Computed values

Cd₂GdSn (P4/mmm, tetragonal) by r2SCAN → magnetic moment 0.00 μB/atom
Fe₄GaV₃ (R-3m, rhombohedral) by r2SCAN → shear modulus 84 GPa, Young's modulus 207 GPa